When AcRe₂O₈Br (C2/m) is calculated with DFT-r2SCAN, the effective mass of holes at 2° to the a-axis is 24 m_e and the hole effective mass along [010] is 45 m_e.